Formula	System	Theory	Remark	Core-level Al 2p3/2 binding energy (from the vacuum level of the adsorbate-free surface, calibrated to one measured line) [eV]
hydroxylated α-Al2O3(0001) (15.3 bridging OH/nm²)	Al atom (bonded to 3 C, and to O of the surface) of intact adsorbed AlEt3, coverage 0.73 per nm²	r2SCAN ΔSCF on r2SCAN+rVV10 geometries	its lab check passed, but had no case like this; its calibration, in a metal, may not carry over	76.64